Simulation summary

Task: estimate the RPBE on r2SCAN geometries result for indium diffusion via vacancies in Ti₂AlN [P6₃/mmc, No. 194] (substitutional on the Al site, paired with V_Al) (remark: the same calculation in r2SCAN missed its lab check).
Answer: extrinsic diffusion activation energy (fixed vacancy concentration) 0.55 eV